DFT results

Q: What does r2SCAN+rVV10 give for the ligand transfer F* + Al(CH3)3 → CH3* + AlF(CH3)2, which hands CH3 to a top Si atom (originally bonded to 3 N and 1 F) on F/NH-terminated β-Si3N4(0001) (6.0 F/nm², 6.0 NH/nm²) (periodic surface cell, 1.50 nm² in area)?
A: The Bader charge of the reacting Si atom at the transition state is 3.16 e, the Bader charge of the reacting F atom at the transition state is -0.94 e, the Bader charge of the reacting Al atom at the transition state is 2.43 e and the Bader charge of the reacting C atom at the transition state is -0.75 e.

Q: What does r2SCAN+rVV10 give for the reaction Hf(MeCp)2Me(OMe) → Hf(MeCp)2(OMe)* + Me* (opening one of the surface's Si-O bonds; Hf(MeCp)2Me(OMe) = methoxo(methyl)bis(methylcyclopentadienyl)hafnium) on SiO2 (amorphous, Si-CH3 surface density 4.1/nm²) (1.45 nm² of surface per supercell) (remark: one patch of a glass that a learned potential made; the slab may have a lower form)?
A: The Bader charge of the reacting Si atom at the transition state is 3.30 e, the Bader charge of the reacting O atom at the transition state is -1.68 e, the Bader charge of the reacting Hf atom at the transition state is 2.35 e and the Bader charge of the reacting C atom at the transition state is -0.59 e.